Calculated properties

| Compound | System | Functional | Remark | Result |
|---|---|---|---|---|
| β-Si3N4(0001) with 6.0 OH and 6.0 NH per nm² | reaction O-H* + SiMe2(NMe2)2 → O-SiMe2(NMe2)* + HNMe2 (SiMe2(NMe2)2 = bis(dimethylamino)dimethylsilane), 1.50 nm² cell | r2SCAN+rVV10 | the slab has a lower form | Bader charge of the reacting O atom at the transition state -1.68 e; Bader charge of the reacting H atom at the transition state 0.38 e; Bader charge of the reacting Si atom at the transition state 3.06 e; Bader charge of the reacting N atom at the transition state -1.13 e |
| amorphous SiO2 surface with an OH density of 4.1 nm⁻² | reaction O-H* + Mo(PhEt)2 → O-Mo(PhEt)(PhEt·H)* (Mo(PhEt)2 = bis(ethylbenzene)molybdenum) at a full inhibitor layer of bis(dimethylamino)dimethylsilane (bound by SiMe2(NMe2)2 + H* → SiC4H12N* + C2H7N; 2.1 per nm²), less one molecule per cell,, 1.45 nm² supercell | r2SCAN+rVV10 | a spectator ligand has slipped on or left its metal; an unconfirmed saddle; one patch of a glass that a learned potential made; the reference layer relaxed to a lower form; the slab has a lower form | Bader charge of the reacting O atom at the transition state -1.45 e; Bader charge of the reacting H atom at the transition state 0.20 e; Bader charge of the reacting Mo atom at the transition state 1.19 e; Bader charge of the reacting C atom at the transition state -0.12 e |
| bare a-Al2O3 slab | ligand transfer O* + SO2Cl2 → O-SO2Cl* + Cl*, which hands Cl to a top Al atom (originally bonded to 3 O), 1.11 nm² surface cell | r2SCAN+rVV10 | one patch of a glass that a learned potential made | Bader charge of the reacting O atom at the transition state -1.59 e; Bader charge of the reacting Al atom at the transition state 2.55 e; Bader charge of the reacting S atom at the transition state 2.93 e; Bader charge of the reacting Cl atom at the transition state -0.30 e |
| amorphous HfO2 with 6.7 OH per nm² | reaction O-H* + Ru(tmm)(CO)3 → O-Ru(CO)3(tmm·H)* (Ru(tmm)(CO)3 = tricarbonyl(trimethylenemethane)ruthenium) at a full inhibitor layer of bis(dimethylamino)dimethylsilane (bound by SiMe2(NMe2)2 + H* → SiC4H12N* + C2H7N; 1.7 per nm²), 1.19 nm² cell | r2SCAN+rVV10 | one patch of a glass that a learned potential made | Bader charge of the reacting O atom at the transition state -1.18 e; Bader charge of the reacting H atom at the transition state 0.38 e; Bader charge of the reacting Ru atom at the transition state 1.08 e; Bader charge of the reacting C atom at the transition state -0.21 e |